Computed values

With GGA-PBEsol, we obtain for monoclinic Si2CGe (Cm, no. 8) (+1.2% uniaxial strain along [100]) a mean density of states in a window of roughly ±0.4 eV centred on EF of 0.174 states/eV per atom, an energy difference ΔE with respect to the unstrained lattice of 1.256 meV atom⁻¹ and a uniaxial stress (+ tensile, − compressive) of 1.944 GPa. With PET-OMat-S (machine-learned potential), we obtain for HfTi3CN3 (Amm2) a formation energy of -1.58 eV/atom.